With HSE06, we obtain for the (100) surface of Mn5ZnGa2 (space group I4/mmm) (5.6 Å film) a DOS within ~0.2 eV of EF of 0.347 states/eV per atom, a spin polarisation near the Fermi level of -3.96 % and a highest spin moment of any atom of 3.991 Bohr magnetons.
With PBEsol, we obtain for trigonal CaLa2Te3 (space group P-3m1) an elastic stiffness coefficient c33 of 70.28 GPa, an elastic stiffness coefficient c44 of 43.87 GPa, a νH of 0.294, a polycrystalline longitudinal sound velocity of 3.752 km/s, a transverse sound velocity vt of the polycrystalline aggregate of 2.028 km/s and a Debye temperature from elastic constants of 212.0 K.
Calculations on the hexagonal Hf4AuSnN2(11-20) surface (space group P-6m2) (film thickness 4.8 Å) with HSE06 (remark: doubtful: it includes the strain energy of another functional's geometry) yield a γ_surf of 1.7 J/m2.
With PBEsol, we obtain for the (110) surface of ZnGa4Al5 (space group P2/m) (8.1 Å film) (remark: doubtful) a DOS within ~0.2 eV of EF of 0.389 states/eV per atom.
With PBEsol, we obtain for cubic SrCaAuAg (space group F-43m) a frequency of the lowest Γ-point optical mode (negative values denote imaginary frequencies) of 50.09 cm⁻¹.
Calculations on the tetragonal YNi2Zn4(001) surface (space group P42/mnm) (film thickness 10.1 Å) with PBEsol yield an electron work function of 4.3 eV.
Calculations on BaCa2La3Ge3Sn3 (space group C2) with r2SCAN yield an average distance d_avg from Ca to the 7 nearest atoms of 3.305 Å and an average distance d_avg from Ba to the 7 nearest atoms of 3.408 Å.
With PBEsol, we obtain for the tetragonal AgHg2BSe4(100) surface (space group I-4) (film thickness 8.6 Å) a CBM depth below vacuum of 4.4 eV.
Calculations on the (010) surface of Mg5SSe4 (space group Immm) (10.8 Å film) with r2SCAN+D3(BJ) yield a valence band maximum below the vacuum level of 5.5 eV.
With optB88-vdW, we obtain for monoclinic HfTaSe2Te2 (space group C2/m) (remark: doubtful: it includes the strain energy of another functional's geometry) an E_f of -0.8 eV/atom.
Calculations on double perovskite La2CoPtO6 with PET-OMat-S (machine-learned potential) yield a Hill shear modulus of 47.83 GPa, a Hill-averaged Young's modulus of 129.8 GPa, a νH of 0.357, a polycrystalline longitudinal sound velocity of 5.158 km/s, a transverse sound velocity vt of the polycrystalline aggregate of 2.432 km/s and a Debye temperature from elastic constants of 347.5 K.
With PBEsol, we obtain for the orthorhombic In3AsS2(010) surface (space group Immm) (film thickness 11.1 Å) an electron work function of 4.0 eV.
With r2SCAN, we obtain for Ga substituting for Al in Al2BiSbO8 (space group Cmmm) (1 in 4) a unit cell dimension a of 6.399 Å, a b-axis length of 6.523 Å, a length of lattice vector c of 6.221 Å, a mean dopant-site bond length (CN = 6) of 1.987 Å and a per-atom volume change ΔV/V0 of 1.434 %.
Calculations on rhombohedral MgLaPdAg (space group R3m) with HSE06 (remark: doubtful: it includes the strain energy of another functional's geometry) yield an E_f of -0.6 eV/atom.
With HSE06, we obtain for a phosphorus-for-tellurium substitution (P_Te) in a sheet of GeTiTe3 (sublattice concentration 1/24) (remark: doubtful: the cells may be in different spin or electronic states, so their differences needn't come from the stated change) a substitution energy of 3.8 eV.
Calculations on tetragonal In2Ga3AlSb6 (space group P-4m2) with PET-MAD-S 1.6 (machine-learned potential) yield an E_f of -0.2 eV/atom.
With PBEsol, we obtain for La4ZnAl2 (space group R-3m) a B0 of 42 GPa.
Calculations on an iron-for-gallium substitution (Fe_Ga) in 2H beta-GaSe (sublattice concentration 1/16) with LDA (remark: doubtful: the moment doesn't fit the electron count, so bands are partly filled on this k-mesh) yield a calculated HOMO-LUMO energy gap ΔEHL of 0.000 eV.
With PET-OMAD-S (machine-learned potential), we obtain for trigonal Mg2Ag3In (space group P-3m1) (remark: without LO-TO splitting) a highest phonon wavenumber at q = 0 (without LO–TO splitting) of 228 cm⁻¹.
Calculations on a neutral vacancy on the phosphorus sublattice (V_P) (8-fold site) in orthorhombic Ba2MgP2 (space group Cmc21) (30 atoms/cell) with r2SCAN yield an average displacement of first-nearest-neighbor atoms away from the defect site of 0.214 Å and a maximum change in position of a host atom of 0.267 Å.
Calculations on the (010) surface of BaTeI (space group Immm) (16.2 Å film) with r2SCAN yield a γ_surf of 0.1 J/m2.
With HSE06, we obtain for the (110) surface of SrLa2 (space group I4/mmm) (10.6 Å film) (remark: doubtful: it includes the strain energy of another functional's geometry) a γ_surf of 0.6 J/m2.
With r2SCAN+D3(BJ), we obtain for a sheet of CdSnSeTe (space group R3m) (2 layers) a mean NN distance of 2.760 Å, a z_max − z_min of the atomic positions of 13.35 Å and an average interlayer spacing of 8.201 Å.
With GFN1-xTB (tight binding), we obtain for a neutral vacancy on the oxygen sublattice (V_O) (site 2 of 5) in monoclinic TaTi5O12 (space group C2/m) (36 atoms/cell) a DOS within ~0.4 eV of EF of 0.982 states/eV per atom.